Calculated properties

formula, symmetry, case, theory, result
tetragonal SrIr4Ga2Ge4 (001), I-42m, d_slab = 4.5 Å, r2SCAN meta-GGA, γ_surf 1.67 J m-2
rhombohedral Ru2Ir2CuAl3 (10-10), R-3m, d_slab = 4.9 Å, HSE06 hybrid DFT, theoretical band-gap energy 0.00 eV
orthorhombic Ga2AlAsP2, C2221, -, GFN1-xTB (tight binding), mean atomic volume 22.3 Å3/atom
tetragonal Ba2CuGa3Al4, P-4m2, -, HSE06 hybrid DFT, D(E) averaged from about 0.4 eV below to about 0.4 eV above EF 0.289 states/eV per atom
TaNb2Co9, -, "(0001) film, thickness t ≈ 12 Å (ordered-cell indices)", PBEsol+DMFT, max. long-lived d moment (PM state) 0.482 μB; maximum short-time (τ = 0) d-shell moment 1.764 μB; quasiparticle mass enhancement 1.655
monoclinic Cs2HfCl4Br2, C2/m, -, r2SCAN meta-GGA, mean atomic volume 33.1 Å3/atom
hexagonal Zr2Ta3Ir, P63/mmc, -, MACE-MPA-0 (machine-learned potential), bulk modulus K 161 GPa
YAlGe, I4/mmm, -, DFT (PBEsol), D(E) averaged from about 0.4 eV below to about 0.4 eV above EF 0.418 states/eV per atom